DFT results

ωB97M-V/SMD//B3LYP-D4 gives the Si-O bond-breaking step in wet etching of low-k SiCOH (modeled by the Si(OSiH3)2(CH3)-OSiH3 cluster) by aqueous HF2⁻ (explicit solvation by 3 further H2O, 1 mol dm⁻³ etchant, by an associative mechanism) (remark: this method missed its lab check; the change with temperature is unreliable) a largest free energy barrier at 80 °C measured from the reactants or any preceding minimum of 72.5 kJ/mol and a log10 of the pseudo-first-order Eyring rate constant per bond in s⁻¹ at 80 °C and 1 mol/L etchant of 2.1. LDA predicts that polar orthorhombic (Pca21) HfO2 with Ce on 18.8% of the cation sites (fully relaxed, one Hf26Ce6O64 SQS, uniform switching through the tetragonal P4_2/nmc structure) (remark: the same calculation in r2SCAN+rVV10 missed its lab check; real films switch at far lower fields) has an intrinsic coercive field from the maximum slope of the switching path, forward of 8.8 MV/cm and a backward intrinsic coercive field (maximum-slope estimate from the switching path) of 7.8 MV/cm. r²SCAN+rVV10 predicts that Hf0.5Zr0.5O2 in the tetragonal P42/nmc phase with 12.5% cerium substitution on the cation sublattice (in-plane cell vectors of the polar phase's (111) plane scaled by -2% biaxial strain, own orientation of lowest energy, one special quasi-random Hf14Zr14Ce4O64 cell) (remark: the tetragonal cell is distorted, and is tetragonal only on average) has an effective coordination number of O of 3.3 and a mean interatomic distance from O to its bonded neighbors of 2.153 Å. r²SCAN gives an O atom (bonded to 1 In and 2 Ga; 3.47 Å from the defect) at interstitial H (charge -1; as H on metal; nearest metals Ga at 1.7 Å, Ga at 1.8 Å, Ga at 2.3 Å, Ga at 2.8 Å and In at 3.3 Å) in amorphous In-Ga oxide (In:Ga = 1:5) (remark: such values missed their lab check; a learned potential made the glass; usually not the lowest form at this charge; the sign means little, as η is near 1) an oxygen-17 quadrupolar coupling C_Q of 4.52 MHz and a quadrupole asymmetry parameter η of 0.98. B2GP-PLYP-D3(BJ)//ωB97X-D3(BJ) predicts that the gas-phase dissociative electron attachment e⁻ + WF2Cl2 → WF2Cl + Cl⁻ (remark: not checked against measurements) has a thermochemical threshold Eth(0 K) of 0.25 eV. LC-ωPBE-D3(BJ)/SMD//B3LYP-D4 predicts that the Si–N scission reaction between F⁻ and a water-solvated silicon nitride cluster (Si(NH2)F2-NH2) (explicit solvation by 3 further H2O, 1 mol dm⁻³ etchant, by an associative mechanism) (remark: this method missed its lab check) has a Gibbs free energy of association of the separated reactants into the reactant complex at 25 °C of 45.8 kJ/mol, a Gibbs free energy change at 25 °C from the separated reactants to transition state 1 (Si-O bond-forming step) of 50.1 kJ/mol, a G_rel of the 1st intermediate (adduct, T = 25 °C, referenced to separated reactants) of 38.8 kJ/mol, a free energy at 25 °C of the second activated complex (2 hydrogen transfers) relative to the sum of the individual reactant free energies of 50.6 kJ/mol, a Gibbs free energy of the second intermediate (adduct) relative to the separated reactants at 25 °C of 29.3 kJ/mol and a Gibbs energy ΔG at 25 °C of the third intermediate (an adduct) referenced to infinitely separated reactants of -8.8 kJ/mol. HSE06 on r²SCAN+rVV10 geometries gives scandium-doped wurtzite GaN (45.8% of cation sites) (stress-free, Ga26Sc22N48 SQS supercell, one configuration) (remark: this method missed its lab check) a calculated E_gap (counting any defect levels) of 3.89 eV. PBEsol + Boltzmann transport with electron-phonon scattering predicts that VRh3 [Pm-3m] (remark: the same calculation in r2SCAN missed its lab check on Hall coefficients for a constant mean free path) has a weak-field ordinary Hall coefficient at 295 K of 3.34 ×10⁻¹⁰ m³/C and a lattice-scattering-limited Hall mobility at 295 K of 33 cm²/Vs. PBE0-D3(BJ)//ωB97X-D3(BJ) gives the gas-phase dissociation WF6(SMe2) → WF6 + Me2S (remark: not checked against measurements) a bond dissociation energy D_0 of 0.18 eV. r²SCAN gives an O atom (bonded to 2 In and 2 Zn; 3.39 Å from the defect) at an O vacancy holding two H (charge 0; as two H on metals; the missing O was bonded to 2 In and 2 Zn; nearest metals In at 2.1 Å, Zn at 2.2 Å, Zn at 2.3 Å, In at 2.3 Å and Zn at 3.3 Å) in amorphous In-Zn-O with In:Zn = 2:1 (remark: such values missed their lab check; a learned potential made the glass) an oxygen-17 quadrupolar coupling C_Q of 3.03 MHz and a quadrupole asymmetry parameter η of 0.10. r²SCAN predicts that a (103) slab of tetragonal tungsten silicide (WSi2) [I4/mmm, no. 139] (C11b phase, 16.2 Å thick slab, relaxed (1×1) surface cell, cleaved across a 2.00 Å interlayer spacing, mixed W–Si termination on both faces, W atom 0.16 Å below the topmost atom) has an out-of-plane displacement Δz from the bulk site (positive outward) of -0.11 Å, a displacement parallel to the surface from the ideal bulk site of 0.00 Å, a Bader effective charge Q of 0.02 e and a minimum W-Si distance of 2.497 Å. r²SCAN+rVV10 predicts that a vacuum-separated Hf0.5Zr0.5O2 (112) slab containing 8 cation planes and constructed from the tetragonal structure (space group P42/nmc) (Miller indices referred to a 3.6 × 3.6 × 5.2 Å cell, alternating Hf and Zr planes, under +3% biaxial strain, clean surfaces) (remark: not checked against measurements; it may have no barrier to the lower form; only metastable; the k-mesh can miss a band edge) has an E_vac − E_VBM averaged over both surfaces of 6.38 eV, an electron affinity E_vac − EC (avg. of both sides) of 2.23 eV and a calculated E_gap (counting any surface states) of 4.15 eV. LAK on r²SCAN geometries gives a Zn atom (neighbours O at 1.81, 1.89 and 2.21 Å; H at 1.75 Å; nearest metal Ga at 2.73 Å; 1.75 Å from the defect) at an O vacancy holding two H (charge +2; as one H on metal and a hydroxyl; the missing O was bonded to 1 In and 3 Zn; nearest metals Zn at 2.0 Å, Zn at 2.0 Å, In at 2.1 Å, Zn at 2.4 Å and Zn at 3.6 Å) in non-crystalline In–Ga–Zn oxide with [In]:[Ga]:[Zn] = 1:1:2 (remark: such values missed their lab check; a learned potential made the glass) a ⁶⁷Zn NMR quadrupolar coupling parameter C_Q of -38.3 MHz and a quadrupole asymmetry parameter η of 0.78. LAK on r²SCAN geometries gives a Ga atom (bonded to 4 O at 1.77 to 1.93 Å) in low-density amorphous InGaZnO4 (5.24 g/cm³) (undefected host, quenched structure no. 7) (remark: such values missed their lab check; a learned potential made the glass) a gallium-71 quadrupolar coupling C_Q of 21.0 MHz. PBE0-D3(BJ) on r²SCAN+rVV10 geometries predicts that the reaction Si-N + H2 → Si-H + H-N of one molecule with one Si-N bond in SiOCN (amorphous, 11 at% H, model formula Si40O40N18C10H14) (one reaction site chosen for a low transition state: 1.73 Å bond, attacked Si with 2 O, 1 N and 1 C nearest neighbors, leaving N 3-fold coordinated by Si at 107° and 135° to the bond) (remark: not checked against measurements; the glass is a bond-switching model) has a pre-reaction complex (PRC) formation energy from the free gas molecule and the empty glass host of -0.15 eV. r²SCAN predicts that an In atom (bonded to 6 O; 3.43 Å from the defect) at interstitial H (charge -1; as a hydroxyl; nearest metals Zn at 2.5 Å, Zn at 2.5 Å, Zn at 2.6 Å, In at 2.6 Å and In at 2.6 Å) in amorphous In-Zn-O with In:Zn = 1:1 (remark: such values missed their lab check, which had only other elements; a learned potential made the glass; metals trap two of the electrons, and in HSE06 such forms are almost never as stable as charge +1; the sign means little, as η is near 1) has a ¹¹⁵In C_Q of -157 MHz and a quadrupole asymmetry parameter η of 0.92. HSE06 + Boltzmann transport with a constant mean free path predicts that orthorhombic tungsten diphosphide (WP2) [Cmc21, no. 36] (relaxed using the r2SCAN functional, a the shortest axis and b the longest) (remark: the same calculation in r2SCAN missed its lab check; so anisotropic that a polycrystal's value can lie far from the mean) has a Hall carrier density at 295 K from the absolute value of the average Hall coefficient of 0.649 ×10²² cm⁻³ and a Hall mobility at 295 K divided by the mean free path in nm of 1.89 cm²/Vs. LAK on r²SCAN geometries predicts that an O atom (bonded to 1 In and 3 Zn; 3.04 Å from the defect) at an O vacancy holding two H (charge +2; as one H on metal and a hydroxyl; the missing O was bonded to 1 In, 1 Ga and 1 Zn; nearest metals Zn at 1.7 Å, Ga at 2.0 Å, In at 2.8 Å, Zn at 3.3 Å and Zn at 3.3 Å) in amorphous In-Ga-Zn oxide (In:Ga:Zn = 5:1:6) (remark: such values missed their lab check; a learned potential made the glass) has an oxygen-17 quadrupolar coupling C_Q of 1.19 MHz. HSE06 ΔSCF gives an Al atom (bonded to 4 O at 1.80 to 1.89 Å; 5.8 Å into the amorphous Al2O3 from the interface) in a stack of Al2O3-on-silicon system with (001) substrate orientation (remark: atoms' shifts narrowly missed their lab check; one small model of the interface; the frozen core made Al's shifts 12% off in test molecules) a ΔBE(Al 2p) vs. the amorphous Al2O3 interior mean of 0.72 eV. RPBE-D3//r²SCAN+rVV10 predicts that atomic F adsorbed on hydroxylated tetragonal SrTiO3(001), SrO-ended, with 3.3 OH that bridge two Sr and 3.3 lattice OH per nm² (θ = 0.83 nm⁻²) (remark: not checked against measurements; the real surface's reconstruction is left out; the surface is metastable, as it has a lower form; a bond of the surface opens) has an adsorption energy E_ads (negative = exothermic) of -2.92 eV and an Ead referenced to 0.5 F2 of -1.94 eV. PBEsol + Boltzmann transport with a constant mean free path predicts that La3Nb2N6 [I4/mmm] (r2SCAN structure) (remark: the same calculation in r2SCAN missed its lab check; so anisotropic that a polycrystal's value can lie far from the mean) has an ordinary RH (B ∥ a, B → 0, 295 K) of -21.5 ×10⁻¹⁰ m³/C, an ordinary weak-field Hall coefficient at 295 K with the field along the c axis (negative for electron-like carriers) of -9.06 ×10⁻¹⁰ m³/C and a directionally averaged low-field Hall coefficient R0 at T = 295 K of -17.3 ×10⁻¹⁰ m³/C. r²SCAN predicts that the F_S–H_i pair in 2H-molybdenum(IV) sulfide [P63/mmc, no. 194] (2H polytype, at the measured lattice, charge 0, Cs symmetry, atom: the defect's F, with 1 H, 2 Mo and 2 S as neighbours) has an on-site force constant along the stiffest axis (all other atoms fixed) of 8.78 eV/Å², an on-site force constant along the intermediate principal axis (all other atoms fixed) of 7.97 eV/Å² and a smallest eigenvalue of the on-site force-constant matrix with all other atoms held fixed of 6.89 eV/Å². r²SCAN+rVV10 gives the band of the C-H stretch of CH2 bonded to C and three Ru (the lower in wavenumber of 2 such; one mode per cell) at the reacting site before the step Et* + H* → C2H6 (earlier: C2H6 dissociates at a bond to H) on bare ruthenium (0001) substrate (simulation cell of 1.0 nm²) (remark: such values missed their lab check in r2SCAN+rVV10) a harmonic frequency ω of 2307 cm-1 and a ν̃_harm with H replaced by ²H of 1682 cm-1. LDA on r²SCAN+rVV10 geometries predicts that a wurtzite AlN (10-10) slab model (space group P63mc, 6 cation layers, no substrate) (2×1 supercell, 1 H2O adsorbed on each surface per 31 Å² cell) (remark: not checked against measurements; sensitive to the arrangement of H) has an absolute vacuum-level difference between the two surfaces of 0.00 eV.